Within r2SCAN meta-GGA, Ba2Ca4Ni [I4/mmm] is found to have a volume per atom of 47.9 A^3/atom. LaCuIn5 [P4/mmm] was studied in r2SCAN meta-GGA, where its free-carrier plasma frequency equals 5.44 eV, its r.m.s. Fermi speed equals 8.09 ×10⁵ m/s, its ρλ equals 14.5 ×10⁻¹⁶ Ω m², its plasma frequency along the direction where it is lowest equals 5.01 eV, its maximum plasma energy ħω_p equals 5.64 eV and its ρλ product along the best axis equals 13.9 ×10⁻¹⁶ Ω m². Within r2SCAN meta-GGA, CrRuRh2 [Pmm2] is found to have a Cr 3d orbital occupancy per atom of 4.9, a mean energy of the filled chromium 3d states measured from the Fermi level of -2.38 eV, a Ru 4d orbital occupancy per atom of 7.2, a mean energy of the filled ruthenium 4d states measured from the Fermi level of -3.13 eV, a Rh 4d orbital occupancy per atom of 8.2 and a mean energy of the filled rhodium 4d states measured from the Fermi level of -3.32 eV. La4SnSbS2 [P2/m] was studied in r²SCAN+rVV10, where its g(EF) equals 0.34 per eV per atom.